crystal & symmetry & system & theory & remark & result \\
\hline
W3TaSi3Ge & #25 & -2.4% biaxial strain in the (100) plane, other dimensions held & PET-OMAD-S (machine-learned potential) & - & energy difference ΔE with respect to the unstrained lattice 26.92 meV per atom; mean in-plane stress σ∥ (positive = tensile) -12.77 GPa \\
B2 NiAl & Pm-3m & -1.6% biaxial strain in the (110) plane & EAM (force field) & - & energy difference ΔE with respect to the unstrained lattice 6.286 meV per atom; mean in-plane stress σ∥ (positive = tensile) -5.774 GPa \\
cuprite Cu2O & - & +1.2% biaxial strain in the (001) plane & PET-OMAD-S (machine-learned potential) & - & energy difference ΔE with respect to the unstrained lattice 0.033 meV per atom; mean in-plane stress σ∥ (positive = tensile) 0.019 GPa \\
MoVTa2P4 & #6 & -2% uniaxial strain along [010] & PET-OMAD-S (machine-learned potential) & - & energy difference ΔE with respect to the unstrained lattice 3.405 meV per atom; longitudinal stress in uniaxial tension (+) or compression (−) -3.702 GPa \\
rocksalt SnTe & - & -3% biaxial strain in the (001) plane & GGA-PBE & - & energy difference ΔE with respect to the unstrained lattice 23.82 meV per atom; mean in-plane stress σ∥ (positive = tensile) -4.286 GPa \\
SbIn2Bi3 & #187 & +1.5% biaxial strain in the (10-10) plane & GGA-PBE & doubtful & energy difference ΔE with respect to the unstrained lattice 1.287 meV per atom \\
LuCsS2O8 & #12 & +1% biaxial strain in the (100) plane & GGA-PBE & - & energy difference ΔE with respect to the unstrained lattice 0.271 meV per atom; mean in-plane stress σ∥ (positive = tensile) 0.515 GPa \\
Bi-IV & #64 & +1.5% biaxial strain in the (100) plane, other dimensions held & GGA-PBEsol & doubtful & energy difference ΔE with respect to the unstrained lattice 5.116 meV per atom \\
white tin (Sn) & - & +1% biaxial strain in the (001) plane & GFN1-xTB (tight binding) & - & energy difference ΔE with respect to the unstrained lattice 3.454 meV per atom; mean in-plane stress σ∥ (positive = tensile) 2.512 GPa \\
Na2O & Fm-3m & -2.4% uniaxial strain along [111] & DFT-LDA & - & energy difference ΔE with respect to the unstrained lattice 1.955 meV per atom; longitudinal stress in uniaxial tension (+) or compression (−) -1.984 GPa \\
wurtzite CdS & - & +1% uniaxial strain along [11-20] & GGA-PBEsol & - & energy difference ΔE with respect to the unstrained lattice 0.310 meV per atom; longitudinal stress in uniaxial tension (+) or compression (−) 0.489 GPa \\
ScGe2SbTe5 & #156 & -0.8% uniaxial strain along [1-100] & rev-vdW-DF2 & - & energy difference ΔE with respect to the unstrained lattice 0.388 meV per atom; longitudinal stress in uniaxial tension (+) or compression (−) -0.510 GPa \\